First-principles data

ligand-exchange pathway from Sn(CH3)Cl3 + Al(CH3)3 to Sn(CH3)2Cl2 + Al(CH3)2Cl in the gas phase; ωB97X-D3(BJ); ΔS‡ (298 K, 1 bar, singlet path, vs. separated reactants): -197.5 J/(mol K); zero-point vibrational energy contribution to the enthalpy of activation from separated reactants along the singlet path: 9.6 kJ/mol
the gas-phase protolysis Hf(CH3O)I3 + CH3OH → Hf(CH3O)2I2 + HI; ωB97X-D3(BJ); ΔS‡ (298 K, 1 bar, singlet path, vs. separated reactants): -153.8 J/(mol K); zero-point vibrational energy contribution to the enthalpy of activation from separated reactants along the singlet path: -12.2 kJ/mol